First-principles data

Formula & Space group & Case & Method & Largest eigenvalue of the κ$_l$ tensor at 300 K (Peierls–Boltzmann equation, DFT-PBEsol) [W/m-K] & κ$_l$,avg (300 K, isotopically pure, BTE, PBEsol) [W/m-K] & Four-phonon scattering fraction for heat-carrying phonons at 300 K (BTE, PBEsol) [%] & Phonon mean free path at 50% cumulative lattice thermal conductivity at 300 K (BTE, PBEsol) [nm] & κ$_L$ along a at 300 K (PBEsol, phonon BTE) [W/m-K] & Lattice thermal conductivity along the b axis at 300 K from the Boltzmann transport equation with PBEsol [W/m-K] \\
\hline
ZnAg$_2$SiTe$_4$ & I$\bar{4}$, No. 82 & temperature: 300 & DFT-PBEsol & 1.73 & 1.71 & 23.1 & 71.9 & 1.73 & 1.73 \\
ordered Hg$_{0.5}$Zn$_{0.5}$Te & I$\bar{4}$2d, No. 122 & temperature: 300 & DFT-PBEsol & 1.71 & 1.63 & 29.0 & 94.5 & 1.58 & 1.58 \\
CuSbTeSe & Pnma, No. 62 & temperature: 300 & DFT-PBEsol & 1.50 & 0.91 & 15.9 & 10.5 & 0.74 & 1.50 \\
Be2SiO4 & R-3 & temperature: 300 & DFT-PBEsol & 75.83 & 56.68 & 3.0 & 166.6 & 46.42 & 46.42 \\